DFT results

rMS-RPBEl run on Pd3V, (111)-cut slab, approximately 11 Å thick, with Pt on the outermost Pd sites finished: density of electronic states g(E) within roughly 0.2 eV on either side of the Fermi level = 0.908 states/eV per atom, degree of spin polarisation around EF = 47.88 %, largest atomic spin magnetic moment = 1.671 μB
rev-vdW-DF2 run on Au2Nb (P6/mmm) finished: density of electronic states g(E) within roughly 0.2 eV on either side of the Fermi level = 0.315 states/eV per atom, average band velocity magnitude at EF = 6.147 10⁵ m/s
WC run on Ga2NiBa(10-10) slab (R-3m), 3.6 Å thick layer finished: density of electronic states g(E) within roughly 0.2 eV on either side of the Fermi level = 1.085 states/eV per atom
SG4 run on Ti3TaMo8 (Immm), (001) surface, 4.8 Å film finished: density of electronic states g(E) within roughly 0.2 eV on either side of the Fermi level = 1.602 states/eV per atom
PBEsol run on ZnPdMg3(1 1 0) slab (C2/m), 8.7 Å thick layer (remark: doubtful) finished: density of electronic states g(E) within roughly 0.2 eV on either side of the Fermi level = 0.423 states/eV per atom
PBEsol run on Pt5Co, (110)-cut slab, slab thickness ca. 8 Å, Miller indices {100} in the underlying cubic lattice, Ir substitution at the outermost Co positions finished: density of electronic states g(E) within roughly 0.2 eV on either side of the Fermi level = 1.417 states/eV per atom, degree of spin polarisation around EF = -2.59 %, largest atomic spin magnetic moment = 2.023 μB
r2SCAN run on SnLaMg(1 0 0) slab (P4/nmm), 4.6 Å thick layer finished: density of electronic states g(E) within roughly 0.2 eV on either side of the Fermi level = 0.926 states/eV per atom
r2SCAN+rVV10 run on AgNiLaSi2(1 0 0) slab (P4/nmm), 8.3 Å thick layer finished: density of electronic states g(E) within roughly 0.2 eV on either side of the Fermi level = 0.578 states/eV per atom
PBEsol run on Nb4Mo, (110) film, about 10 Å thick ({310} on the underlying cubic axes), with W for the outermost Nb finished: density of electronic states g(E) within roughly 0.2 eV on either side of the Fermi level = 1.142 states/eV per atom
LDA run on WMoVSe6 (Cm) finished: density of electronic states g(E) within roughly 0.2 eV on either side of the Fermi level = 0.501 states/eV per atom, largest atomic spin magnetic moment = 0.000 μB
PBEsol+SOC run on Al4Co3Mn(1 1 0) slab (P4/mmm), 4.0 Å thick layer finished: density of electronic states g(E) within roughly 0.2 eV on either side of the Fermi level = 1.207 states/eV per atom, largest atomic spin magnetic moment = 2.909 μB, largest magnitude of the atomic orbital moment μL = 0.069 μB
PBEsol run on Cu4NiCo(0 1 0) slab (Cm), 3.7 Å thick layer finished: density of electronic states g(E) within roughly 0.2 eV on either side of the Fermi level = 0.993 states/eV per atom, largest atomic spin magnetic moment = 1.860 μB
MS-PBEl run on TaW4Mo (P21/m), (001) surface, 15.5 Å film finished: density of electronic states g(E) within roughly 0.2 eV on either side of the Fermi level = 0.532 states/eV per atom
PBEsol run on Ni5SrP2(0 1 0) slab (Immm), 12.9 Å thick layer finished: density of electronic states g(E) within roughly 0.2 eV on either side of the Fermi level = 0.734 states/eV per atom
HISS run on Ni5Ge (Cmmm), (010) surface, 10.4 Å film finished: density of electronic states g(E) within roughly 0.2 eV on either side of the Fermi level = 0.167 states/eV per atom, degree of spin polarisation around EF = 30.19 %, largest atomic spin magnetic moment = 0.913 μB
MVS run on AlYLaMg, (110)-cut slab, approximately 8 Å thick, with Ce on the outermost La sites finished: density of electronic states g(E) within roughly 0.2 eV on either side of the Fermi level = 0.583 states/eV per atom, degree of spin polarisation around EF = 32.60 %, largest atomic spin magnetic moment = 1.251 μB